r2SCAN+rVV10 run on non-crystalline silicon-antimony-tellurium-selenium (8 at.% Si, 59 at.% Sb, 28 at.% Te and 5 at.% Se) (remark: a learned potential made the glass; this method failed its lab check; its conductivities tend to be low) finished: Allen-Feldman thermal conductivity (600 K) = 0.148 W/(m K)
r2SCAN+rVV10 run on non-crystalline Si₀.₃₄₉B₀.₀₇C₀.₅₈₁:H (14 at.% H, 2.181 g/cc) (remark: a learned potential made the glass; this method failed its lab check; its conductivities tend to be low) finished: Allen-Feldman thermal conductivity (600 K) = 1.11 W/(m K)
r2SCAN+rVV10 run on non-crystalline Si₄₀.₂O₁₈.₅N₄₁.₃ (remark: a learned potential made the glass; this method failed its lab check; its conductivities tend to be low) finished: Allen-Feldman thermal conductivity (600 K) = 1.56 W/(m K)
r2SCAN+rVV10 run on non-crystalline Si₂₁.₇Al₁₂.₂Li₂.₉O₆₃.₂ (remark: a learned potential made the glass; the cells have voids; this method failed its lab check; its conductivities tend to be low) finished: Allen-Feldman thermal conductivity (100 K) = 0.475 W/(m K), Allen-Feldman thermal conductivity (150 K) = 0.683 W/(m K), Allen-Feldman thermal conductivity (200 K) = 0.830 W/(m K), Allen-Feldman thermal conductivity (250 K) = 0.937 W/(m K), Allen-Feldman thermal conductivity (400 K) = 1.12 W/(m K), Allen-Feldman thermal conductivity (500 K) = 1.19 W/(m K)
r2SCAN+rVV10 run on non-crystalline Ta₆.₅Te₂₅.₈O₆₇.₇ (remark: a learned potential made the glass; this method failed its lab check; its conductivities tend to be low) finished: Allen-Feldman thermal conductivity (100 K) = 0.301 W/(m K), Allen-Feldman thermal conductivity (150 K) = 0.391 W/(m K), Allen-Feldman thermal conductivity (200 K) = 0.455 W/(m K), Allen-Feldman thermal conductivity (250 K) = 0.501 W/(m K), Allen-Feldman thermal conductivity (400 K) = 0.578 W/(m K), Allen-Feldman thermal conductivity (500 K) = 0.603 W/(m K)
r2SCAN+rVV10 run on non-crystalline Zr₁₅Ta₁₃.₁Hf₃.₁O₆₈.₈ (remark: a learned potential made the glass; this method failed its lab check; its conductivities tend to be low) finished: Allen-Feldman thermal conductivity (100 K) = 0.421 W/(m K), Allen-Feldman thermal conductivity (150 K) = 0.594 W/(m K), Allen-Feldman thermal conductivity (200 K) = 0.722 W/(m K), Allen-Feldman thermal conductivity (250 K) = 0.816 W/(m K), Allen-Feldman thermal conductivity (400 K) = 0.969 W/(m K), Allen-Feldman thermal conductivity (500 K) = 1.02 W/(m K)
r2SCAN+rVV10 run on amorphous Zr60Mg40 oxide (remark: a learned potential made the glass; this method failed its lab check; its conductivities tend to be low) finished: Allen-Feldman thermal conductivity (100 K) = 0.514 W/(m K), Allen-Feldman thermal conductivity (150 K) = 0.751 W/(m K), Allen-Feldman thermal conductivity (200 K) = 0.920 W/(m K), Allen-Feldman thermal conductivity (250 K) = 1.03 W/(m K), Allen-Feldman thermal conductivity (400 K) = 1.21 W/(m K), Allen-Feldman thermal conductivity (500 K) = 1.26 W/(m K)
r2SCAN+rVV10 run on amorphous As44In18S38 (remark: a learned potential made the glass; this method failed its lab check; its conductivities tend to be low) finished: Allen-Feldman thermal conductivity (600 K) = 0.223 W/(m K)